First-principles data

Calculations on HfSi4C5 (space group #119) with PET-MAD-S 1.6+D3(BJ) (machine-learned potential) yield an E_f of -0.2 eV/atom. With MACE-MPA-0+D3(BJ) (machine-learned potential), we obtain for NaTaSO2 (space group #123) an E_f of -2.2 eV/atom.